Calculated properties

We ran r2SCAN+rVV10 on Mg+Zr co-substituted rocksalt AlN (cation-site fractions: 16.7% Mg, 16.7% Zr) (stress-free, one quasi-random Al32Mg8Zr8N48 cell) (remark: not checked against measurements) and found that its lattice constant a is 4.208 Å.
When the gas-phase reaction InMe2(NHEt) → InMe2 + NHEt is calculated with CCSD(T)//PBE0-D3(BJ) (remark: not checked against measurements), the bond dissociation enthalpy at 298 K is 296.0 kJ/mol.
We ran r2SCAN+rVV10 on a rearranged form of bare monoclinic HfO2(001), after replacing 2.8 O per nm² by 2 Br each (1.05 nm² cell) (remark: a rebuilt layer, which a real surface needn't reach) and found that its shift of the vacuum level from the unmodified surface (against the potential deep in the slab) is 0.09 eV.
We ran r2SCAN+rVV10 on tetrakis(dimethylamido)hafnium adsorbed on a full inhibitor layer of trimethoxy(propyl)silane (bound by Si(nPr)(OMe)3 + H* → SiC5H13O2* + CH4O; 2.3 per nm²) on hydroxylated monoclinic ZrO2(-111) with 4.5 bridging OH nm⁻² (1.33 nm² cell) (remark: not checked against measurements; includes a rearrangement of the surface) and found that its molecular adsorption energy (negative if bound) is -0.67 eV.
We ran RPBE on r2SCAN+rVV10 geometries on Nb adatom on free-standing 1H-MoS2 monolayer with a θ = 21.8° 5-7 tilt GB featuring S-S bonds (remark: the same calculation in r2SCAN+rVV10 missed its lab check) and found that its binding energy (at its deepest site, against the free atom, positive if bound) is 7.61 eV and its energy relative to an adatom on the pristine sheet (at its deepest site) is -5.45 eV.
When Al(111) with H at the transition state for inward diffusion (2.0 H atoms/nm², between its most stable site on the surface and that up to 2.15 Å deep) is calculated with rev-vdW-DF2, the height of H above the clean surface's top atoms is -1.24 Å, the distance from H to the nearest Al is 1.87 Å and the Bader charge of H is -1.07 e.
We ran HSE06 on r2SCAN geometries on an O atom (bonded to 2 In and 1 Ga; 2.47 Å from the defect) at interstitial H (charge -1; as a hydroxyl; nearest metals Ga at 2.4 Å, Zn at 2.6 Å, In at 2.8 Å, Zn at 3.3 Å and Zn at 3.4 Å) in a-InGaZnO4 at a low density of 4.75 g/cm³ (remark: such values missed their lab check; a learned potential made the glass; metals trap two of the electrons, and in HSE06 such forms are almost never as stable as charge +1; includes a lasting rearrangement of the glass) and found that its quadrupole coupling C_Q of ¹⁷O is 4.75 MHz.
We ran RPBE on rescaled r2SCAN geometries on a freestanding 0.67 nm (110) film of W (Im-3m, No. 229) (3 atomic layers, with 7 N atoms/nm² adsorbed in an ordered layer on the top face) (remark: not checked against measurements) and found that its adsorption energy per N atom (against ½ N2, negative if bound, without zero-point energy) is -1.39 eV.
When the reaction Ge2H6(g) + H* → GeH3* + GeH4(g) (exchange with a surface group; the molecule's Ge atom gives one of its own H atoms to the leaving group, and takes the surface's) at a surface Si atom on H/Si(111) (1.15 nm² cell) is calculated with ωB97M-V//r2SCAN+rVV10 with a CCSD(T) cluster correction (remark: not checked against measurements; the saddle covers only part of the step), the activation barrier (from the adsorbed state) is 1.66 eV, the transition-state energy (relative to the separated reactants) is 1.38 eV, the reverse barrier (from the adsorbed products) is 1.80 eV and the overall barrier (largest rise from any state to a later one, desorption included) is 1.66 eV.
We ran r2SCAN on aluminum incorporated on the silicon sublattice in O4SiZr (I41/amd, No. 141) (in its lowest form at each charge) (remark: not checked against measurements) and found that its relaxation volume (charge -1, Fermi level at the valence band top) is 5.1 Å³, its relaxation volume (charge -1, Fermi level at the conduction band bottom) is 0.6 Å³, its slope of the formation energy with tensile biaxial strain in the (001) plane (charge -1, Fermi level at the valence band top) is -28 meV/% and its slope of the formation energy with tensile strain under uniaxial stress along [100] (charge -1, Fermi level at the valence band top) is -13 meV/%.
We ran r2SCAN ΔSCF on r2SCAN+rVV10 geometries on an O atom (in AlClHO; bonded to H and Al; accepting an H bond from O) of the adsorbed product of the step O-AlCl2* + H2O → O-AlCl(OH)* + HCl (earlier: AlCl3 monomer binds at O-H and loses Cl as HCl) on α-cristobalite SiO2(101) with 4.9 single silanols per nm² (coverage 0.61 per nm²) (remark: not checked against measurements; the product may have lower forms) and found that its core-level O 1s binding-energy shift (relative to O bonded to 2 H in gaseous H2O) is -1.86 eV, its initial-state part of the O 1s shift (relative to O bonded to 2 H in gaseous H2O) is 0.06 eV and its final-state (screening) part of the O 1s shift (relative to O bonded to 2 H in gaseous H2O) is -1.92 eV.
When MgRu2Sc3 (P4/mmm, No. 123) (r2SCAN structure) is calculated with r2SCAN + SOC + Boltzmann transport with a constant mean free path (remark: the same calculation in r2SCAN missed its lab check), the ordinary weak-field Hall coefficient at 295 K (negative if electron-like) (field along a) is 4.43 ×10⁻¹⁰ m³/C, the ordinary weak-field Hall coefficient at 295 K (negative if electron-like) (field along c) is 0.044 ×10⁻¹⁰ m³/C and the ordinary weak-field Hall coefficient at 295 K (negative if electron-like) (averaged over directions) is 2.97 ×10⁻¹⁰ m³/C.
We ran harmonic transition-state theory on RPBE//rev-vdW-DF2 on SiCl3N(CH3)2* → N(CH3)2* + SiCl3* on Si-terminated PtSi(011) (b < a < c) (remark: the reactant is unbound in this method, so this means little) and found that its log10 of the forward rate constant in s⁻¹ (200 °C) is 3.9, its log10 of the forward rate constant in s⁻¹ (300 °C) is 5.4 and its log10 of the forward rate constant in s⁻¹ (400 °C) is 6.4.
When gaseous TeCl(SMe) (name: chloro(methanethiolato)tellurium) is calculated with ωB97M-V//ωB97X-D3(BJ) (remark: not checked against measurements; spin-contaminated), the anion vertical detachment energy is 3.30 eV.
When a C atom (bonded to 2 H, N and C) of intact adsorbed BuNH2 on clean Ru(0001) (coverage 0.99 per nm²) is calculated with PBEsol ΔSCF on r2SCAN+rVV10 geometries (remark: not checked against measurements), the core-level C 1s binding-energy shift (relative to C bonded to 2 H, N and C in gaseous BuNH2, after adding the adsorbate-free surface's work function) is -0.32 eV.
We ran r2SCAN+rVV10 on the reaction MoF6 → MoF5* + F* (opening one of the surface's Si-N bonds) on a-Si3N4 surface at coverages of 4.3 nm⁻² for F and 4.3 nm⁻² for NH (1.16 nm² cell) (remark: not checked against measurements; its edge-sharing tetrahedra may be unusually reactive; one patch of a glass that a learned potential made; the slab has a lower form) and found that its reaction energy (from the separated reactants to the adsorbed products) is -1.17 eV.
When a single Ir adatom at a square-microfacet (A-type) step on the Rh(111) surface is calculated with PBEsol (remark: the same calculation in r2SCAN+rVV10 missed its lab check on metal adatoms; the adatom is metastable, as it's lower once it enters or rearranges the surface), the adsorption energy at the step's foot, from the free atom (negative if bound) is -7.468 eV.
When nitrogen-doped 2H-MoSe2 (P63/mmc) at a doping concentration of 2.0×10²¹ cm⁻³ (6.25% of Se sites) (bulk layered crystal, periodic array of neutral dopants, at the undoped r2SCAN+rVV10 lattice, no spin-orbit coupling) is calculated with TASK on r2SCAN+rVV10 geometries (remark: not checked against measurements; its carriers are neither clearly free nor bound), the energy of the conduction valley at 0.25 of the way from K to H relative to the band edge (undoped host) is 0.033 eV, the change on doping in the energy of the conduction valley at 0.25 of the way from K to H relative to the band edge is -0.294 eV and the depth of the valence valley at K below the valence band edge (undoped host) is 0.329 eV.
When P on As's site in zinc-blende InAs (F-43m) (neutral) is calculated with HSE06 (partly with r2SCAN force constants) + T-matrix and Boltzmann transport (remark: the same calculation in r2SCAN missed its lab check), the lattice thermal conductivity at 300 K (1e17 defects/cm³) is 27.3 W/(m K), the lattice thermal conductivity at 300 K (1e18 defects/cm³) is 27.2 W/(m K), the lattice thermal conductivity at 300 K (1e19 defects/cm³) is 27.0 W/(m K), the lattice thermal conductivity at 300 K (1e20 defects/cm³) is 24.8 W/(m K) and the lattice thermal conductivity at 300 K (1e21 defects/cm³) is 16.8 W/(m K).
We ran r2SCAN+rVV10 on 6-atom antimony cluster on the (110) surface of molybdenum (lowest flat-lying form) and found that its shortest Sb-Sb distance within the cluster is 3.13 Å, its shortest distance to a surface Mo atom is 2.68 Å, its net Bader charge on the cluster is -1.65 e, its net Hirshfeld spin moment on the cluster is 0.0 μB and its adhesion energy against the free cluster frozen in this shape (positive if bound) is 22.59 eV.
When an O atom (bonded to 1 In and 3 Zn; 3.58 Å from the defect) at an O vacancy holding one H (charge -1; as H on metal; the missing O was bonded to 3 In and 1 Zn; nearest metals In at 1.7 Å, Zn at 2.0 Å, Zn at 2.2 Å, Zn at 2.7 Å and Zn at 3.0 Å) in amorphous ternary oxide containing indium and zinc in a mole ratio of 1 to 3 is calculated with LAK on r2SCAN geometries (remark: such values missed their lab check; a learned potential made the glass; it may ionize in a larger cell; metals trap two of the electrons, and in HSE06 such forms are almost never as stable as charge +1; the sign means little, as η is near 1), the quadrupole coupling C_Q of ¹⁷O is -3.89 MHz.
We ran HSE06 (partly with r2SCAN force constants) + T-matrix and Boltzmann transport on Fe on Ge's site in zinc-blende GeSi (F-43m) (ordered model, charge -1, 1 unpaired electron, no free-carrier scattering, 1e20 defects/cm³) (remark: the same calculation in r2SCAN missed its lab check on dopants that give free carriers; leaves out scattering by the defect's spin or reorientation; rough, as its electronic state depends on the k-points; the real, disordered material conducts heat much less well) and found that its mean phonon-defect scattering rate from the force-constant change alone (0.5 THz) is 0.79 ns⁻¹, its mean phonon-defect scattering rate from the force-constant change alone (1 THz) is 40 ns⁻¹, its mean phonon-defect scattering rate from the force-constant change alone (1.5 THz) is 460 ns⁻¹, its mean phonon-defect scattering rate from the force-constant change alone (2 THz) is 78 ns⁻¹, its mean phonon-defect scattering rate from the force-constant change alone (3 THz) is 72 ns⁻¹ and its mean phonon-defect scattering rate from the force-constant change alone (4 THz) is 65 ns⁻¹.
We ran PBE0-D3(BJ)//ωB97X-D3(BJ) on the gas-phase ion-pair formation e⁻ + MoO2Cl(OEt) → MoOCl(OEt)⁺ + O⁻ + e⁻ (remark: not checked against measurements) and found that its thermochemical threshold energy at 0 K is 12.81 eV.
We ran harmonic transition-state theory on r2SCAN+rVV10//rev-vdW-DF2 on Al(CH3CH(CH2)CH3)* decomposition to Al* and CH3CH(CH2)CH3* on aluminum-terminated RuAl(100) (remark: the same calculation in rev-vdW-DF2 missed its lab check on barriers) and found that its log10 of the forward rate constant in s⁻¹ (200 °C) is 8.8, its log10 of the forward rate constant in s⁻¹ (300 °C) is 9.4, its log10 of the forward rate constant in s⁻¹ (400 °C) is 9.8 and its log10 of the backward rate constant in s⁻¹ (300 °C, per site at unit coverages) is 8.5.
We ran r2SCAN+rVV10 on the reaction [C5H9O2]* + Ru(tmm)(CO)3 → [C5H9O2]Ru(tmm)(CO)2* + CO (Ru(tmm)(CO)3 = tricarbonyl(trimethylenemethane)ruthenium) at a full inhibitor layer of pivalic acid (bound by tBuCOOH → C5H9O2* + ½ H2; 3.9 per nm²) on clean TiN(100) (1.78 nm² cell) (remark: not checked against measurements; from a constrained structure, not a true saddle; the reference layer relaxed to a lower form) and found that its transition-state energy (relative to the separated reactants) is 8.76 eV.
We ran RPBE on rescaled r2SCAN geometries on a pair of substitutional Al and Ru atoms on the Cu sublattice of Cu (Fm-3m, No. 225) (108-site supercell, 4.41 Å apart, on lattice sites 4.37 Å apart, sharing 2 host neighbours) (remark: the same calculation in r2SCAN missed its lab check on indium's pairs in Cu and Ag) and found that its binding energy (positive if they attract) is 0.072 eV.
When a polar o-phase (Pca21) Hf0.5Zr0.5O2 (101) film with 8 layers of metal ions and vacuum on both sides (polar axis c, Hf and Zr in alternate planes, with 1 H2O taken up on each face and 1 × (H⁺ taken off on the positive face and H⁺ added on the negative face) per 37 Å² cell) is calculated with r2SCAN+rVV10 (remark: not checked against measurements), the spacing between cation layers 7 and 8 (counted from the polarization's positive face) is 1.734 Å.
We ran LAK on F_O in a-HfO2 between platinum electrodes with (111) surfaces (9.0 Å from the electrode's outer plane at interface 1, in the amorphous HfO2, at a site bonded to 4 Hf, 9.9×10¹³ per cm²) (remark: one site in one model; includes a wider rearrangement of the stack; run without spin; not checked against measurements) and found that its formation energy at the electrode's Fermi level (against F2 molecules and O2 molecules) is -1.09 eV.
We ran r2SCAN on interstitial N at the coincidence interface of Al-terminated θ-CuAl2(001) with O-terminated α-quartz SiO2(0001) (most stable interstitial site, one solute atom per 1.08 nm², matched at 3:5 surface cells, rotated by 15°, SiO2 strained by 3.5% and -0.4%) (remark: not checked against measurements; an idealized interface, with no sites tried inside the SiO2; the partner has distorted) and found that its segregation energy from an interstitial site in bulk CuAl2 (negative if bound) is -0.54 eV.
When the reaction CH3N(CH2)CH2CH(CH3)O* + O* → CH3N(CH)CH2CH(CH3)O* + OH* on Ni(111) is calculated with RPBE//rev-vdW-DF2, the activation barrier from the separately adsorbed reactants is 1.31 eV.
We ran LAK on r2SCAN geometries on an In atom (neighbours O at 2.09, 2.10, 2.13, 2.25, 2.33 and 2.56 Å; nearest metal Zn at 3.21 Å; 3.46 Å from the defect) at interstitial H (charge 0; as H on metal; nearest metals Zn at 1.6 Å, Zn at 2.1 Å, Zn at 2.8 Å, Zn at 3.2 Å and In at 3.3 Å) in amorphous oxide with a metal composition of In:Ga:Zn = 1:1:2 (remark: a learned potential made the glass; the structure isn't a minimum in HSE06; the isotropic part lacks core polarization; this form is never the stable one in HSE06) and found that its isotropic ¹¹⁵In hyperfine coupling is -25.4 MHz, its principal ¹¹⁵In hyperfine value (smallest in size) is -24.9 MHz, its principal ¹¹⁵In hyperfine value (middle in size) is -25.5 MHz and its principal ¹¹⁵In hyperfine value (largest in size) is -25.8 MHz.
When polar orthorhombic Hf0.5Zr0.5O2 (space group 29) with a cation-site Si fraction of 6.25% ((111) film at -1% biaxial strain, one quasi-random Hf15Zr15Si2O64 cell, uniform polarization reversal with the polar and spacer layers swapping roles) is calculated with r2SCAN+rVV10 (remark: not checked against measurements), the energy of the reversed state relative to the start, with the dopants left in place is -0.7 meV per formula unit, the spontaneous polarization (half the charge switched along c) is 41.7 μC/cm² and the spontaneous polarization (normal to the film) is 24.7 μC/cm².